crystal, symmetry, case, theory, remark, result
the gas-phase reaction HCl + Si(OH)3(Si(OH)3) → SiH(OH)3 + SiCl(OH)3, -, "second reactant: a molecular model of an oxygen vacancy, which is an Si-Si bond; surface modeled: silica", CCSD(T)//ωB97X-D3(BJ), not checked against measurements, activation enthalpy at 298 K relative to the separated reactants on the singlet surface 88.9 kJ/mol
gaseous RuOBr2, -, name: dibromooxoruthenium, CCSD(T)//ωB97X-D3(BJ), not checked against measurements; a ground state's spin is unsure; spin-contaminated, vertical IE 9.37 eV; adiabatic ionisation potential (AIP) 9.36 eV; EA_vert 2.68 eV; AEA 3.03 eV
Cl replacing one Se atom in isolated 1L puckered SnSe, -, -, r2SCAN+rVV10, depends on the cell's size; the same atoms are lower as another defect; one charge is never the lowest in HSE06 (negative U); such values missed their lab check, (0/−1) acceptor level above the valence band 0.96 eV; (0/−1) acceptor level below the conduction band 0.43 eV; (0/-1) transition level referenced to vacuum -3.70 eV
gaseous Si(SiH3)Cl3, -, name: trichloro(silyl)silane, B2GP-PLYP-D3(BJ)//ωB97X-D3(BJ), not checked against measurements, AEA 0.54 eV; vertical photodetachment energy of the anion 2.73 eV
atomic Br adsorbed on Al/Sc-terminated Al3Sc(111) precovered with 12.1 N per nm², -, 1.16 nm² cell, RPBE//rev-vdW-DF2, the same calculation in rev-vdW-DF2 missed its lab check on clean surfaces; the surface itself rearranges; the layer rearranges into a lower form than its reference; an adsorbed state may be short-lived; the layer has a lower arrangement that the search missed; may include a further rebuilding of the surface, "adsorption energy ΔE_ads (exothermic negative) -3.76 eV; change in adsorbate binding energy from the clean surface (positive = weakened, negative = strengthened) -0.73 eV"
isolated TiO2(001) slab of 6 cation layers cleaved from bulk anatase (I41/amd), -, "pristine surfaces, ε_biaxial = -2%", r2SCAN+rVV10, not checked against measurements; the k-mesh can miss a band edge, ionisation energy (mean of both faces) 7.01 eV; χ (mean of both faces) 4.58 eV; theoretical E_gap (counting any surface states) 2.4 eV
disilicon dinitride oxide, Cmc2_1, "O monovacancy (VO), N↑ − N↓ equivalent to 0 μB at q = 0 and 1 μB at q = -1", HSE06, -, (0/−1) acceptor level above the valence band 5.73 eV; (0/−1) acceptor level below the conduction band 0.87 eV
vapor-phase conversion of RhCl(PF3)2 to Rh(N(CH3)2)(PF3)2 by ligand exchange with SiH3N(CH3)2 (byproduct SiH3Cl), -, -, collision-limit rate theory on r2SCAN-D4//ωB97X-D3(BJ), "not checked against measurements; no saddle was found, and the real rate may be far lower", log10 of the upper-bound bimolecular rate constant in cm³/(molecule·s) at 100 °C (high-pressure limit) -11.8; log10 of the upper-bound bimolecular rate constant in cm³/(molecule·s) at 200 °C (high-pressure limit) -11.5; log10 of the upper-bound bimolecular rate constant in cm³/(molecule·s) at 300 °C (high-pressure limit) -11.4; log10 of the upper-bound bimolecular rate constant in cm³/(molecule·s) at 400 °C (high-pressure limit) -11.2
the gas-phase dissociative ionization e⁻ + Mo(SiMe3)F5 → MoF5⁺ + SiMe3 + 2 e⁻, -, -, ωB97M-V//ωB97X-D3(BJ), not checked against measurements; the neutral has a lower form, thermochemical threshold at 0 K 11.81 eV
the sublimation Nb2Cl10(s) → Nb2Cl10(g), -, "molecular crystal, space group P21/c, 2 formula units per primitive cell", rev-vdW-DF2, this method missed its lab check on differences between like compounds, vibrational zero-point energy of the vapour relative to the solid -2.2 kJ/mol
amorphous InGaZnO4 (cooled at 270 K/ps), -, "In atom (bonded to 5 O; 3.02 Å from the defect) at an O vacancy (charge 0; the missing O was bonded to 2 In and 1 Ga; nearest metals Ga at 1.1 Å, In at 2.0 Å, In at 3.0 Å, Zn at 3.2 Å and In at 3.6 Å)", r²SCAN, "such values missed their lab check, which had only other elements; a learned potential made the glass; includes a lasting rearrangement of the glass", nuclear quadrupole interaction constant C_Q(¹¹⁵In) 121 MHz; asymmetry parameter of the nuclear quadrupole interaction 0.50
WF4(SH) + F⁺ + 2e⁻ channel in the electron ionization of gas-phase WF5(SH), -, -, ωB97M-V//ωB97X-D3(BJ), not checked against measurements, thermochemical threshold at 0 K 21.48 eV
alpha-quartz silica, P3_221, "complex of Ge incorporated on the Si sublattice and N incorporated on the O sublattice (GeSi–NO), charge 0, spin 1/2, about C1 symmetry, nucleus: O with 1 Si at 1.61 Å and 1 Ge at 1.73 Å, 2.84 Å from the atom with the most spin", PBEsol on HSE06 geometries, -, ¹⁷O isotropic hyperfine coupling constant -7.29 MHz; anisotropic ¹⁷O hyperfine coupling constant b (A∥ = a + 2b) -4.99 MHz; ¹⁷O quadrupolar coupling constant CQ -6.16 MHz; atomic spin population (Voronoi partitioning) 0.028 electrons
Ir(CH2CHCHCH2)* → Ir(CH2CHCCH2)* + H* on Ir(211), -, -, rev-vdW-DF2, this method missed its lab check, activation energy from the adsorbed reactant 0.75 eV
clean Pt(111), -, "full inhibitor layer of butylphosphonic acid (bound by BuPO3H2 → PC4H10O3* + ½ H2), 4.8 molecules per nm² in a 1.67 nm² surface cell", r2SCAN+rVV10, the full layer is bonded otherwise than a lone molecule, maximum gap diameter in the layer after loss of its most weakly bound molecule 1.4 Å; van der Waals surface coverage 1; largest opening diameter 0.2 Å; average adsorbate height above the surface (to the top atom of each molecule) 7.8 Å
rock-salt ScBi, Fm-3m, r2SCAN structure, PBEsol, "without dispersion, so weakly bound layers or chains may lie too far apart", average Fermi velocity 6.49 ×10⁵ m/s